First-principles data

According to r2SCAN, Mg at the Σ19 (331)[1-10] symmetric tilt grain boundary in fcc Cu (substituting on the most open Cu site, one solute atom per 1.11 nm²) (remark: this method missed its lab check) has an impurity segregation energy with respect to the substitutional position in bulk Cu (negative = attractive) of -0.29 eV.